At the GGA-PBE level, the (111) face of L12 Ag₃Au (d_slab = 7.0 Å) (remark: doubtful: it includes the strain energy of another functional's geometry) shows a surface formation energy of 0.73 J m⁻².